First-principles data

r2SCAN meta-GGA gives Cl replacing W at the (103)[010] STGB in C11b WSi₂ (solute replacing W at 1.5 Å from the GB plane, coverage of 1 atom per 1.00 nm²) (remark: not checked against measurements) a solute binding energy relative to a substitutional site in bulk WSi₂, negative if bound of -1.32 eV.